{"formula": "Si0.5Ge0.5(100)-(2×1), with one H on each dimer atom versus amorphous HfO2 with 6.7 OH per nm²", "case": "initial uptake of tetrakis(dimethylamido)hafnium after the inhibitor butanethiol (100 Pa; a full layer wherever it stays), precursor at 10 Pa", "xc": "transition-state theory on ωB97M-V//r2SCAN+rVV10 (no better than guessing on published processes)", "remark": "r2SCAN+rVV10 missed its lab check on sticking probabilities; first steps on ideal surfaces, not a film's selectivity; one patch of a glass that a learned potential made; this approach missed its lab check on selectivity; uptake on H-terminated SiGe may be too low; uptake on HfO2 may be too low", "log10 of the uptake rate on H-terminated SiGe over that on HfO2 (150 °C)": -3.4}